Calculated properties

Formula	Symmetry	System	Method	Remark	Result
amorphous ZnSnO3	-	one H2O molecule, at one cell's bottleneck, in a ring of 3 Sn, 2 Zn and 5 O atoms, centred 1.67 Å from the nearest atom of the undisturbed glass, closest contact H to O 1.27 Å	r²SCAN on r²SCAN+rVV10 geometries	not checked against measurements; a learned potential made the glass; bonds of the glass change; for the intact gas, which may also react with the glass; the energy may include a settling of the glass; a lower site may be missing	E_a for diffusion (highest transition state on the easiest route through the glass vs. the most stable site) 3.10 eV
In-Zn-O in the amorphous phase (In:Zn at. ratio 1:5)	-	Zn atom (bonded to 4 O; 3.67 Å from the defect) at an O vacancy (charge +2; the missing O was bonded to 4 Zn; nearest metals Zn at 1.9 Å, Zn at 2.2 Å, Zn at 2.5 Å, Zn at 2.5 Å and Zn at 3.3 Å)	r2SCAN meta-GGA	not checked against measurements; a learned potential made the glass; without the cell's charged background, about 0.2 eV higher per unit of positive charge; with the core hole its sign may differ	ΔE_B(Zn 1s, initial state) with respect to the pristine-film Zn average 0.15 eV; initial-state zinc 1s core-electron binding energy minus that of the same atom without the defect 0.01 eV
amorphous indium gallium zinc oxide with an atomic ratio of In:Ga:Zn = 1:3:2	-	Zn atom (bonded to 4 O; 3.08 Å from the defect) at interstitial H (charge +1; as a hydroxyl; nearest metals Ga at 2.4 Å, Zn at 2.6 Å, Ga at 2.7 Å, Ga at 2.9 Å and Zn at 3.0 Å)	LAK on r²SCAN geometries	such values missed their lab check; a learned potential made the glass; the sign means little, as η is near 1	⁶⁷Zn C_Q -8.1 MHz
alpha-quartz SiO2	P3221	S on O's site next to S on O's site, charge +1, spin 1/2, about C2 symmetry, nucleus: S with 2 Si at 2.13 to 2.15 Å, part of the defect and with the most spin, mean of 2 alike	PBEsol on HSE06 geometries	the isotropic part lacks core polarization	isotropic component of the sulfur-33 hyperfine interaction 51.8 MHz; uniaxial hyperfine constant (A∥ − a)/2 of sulfur-33 43.6 MHz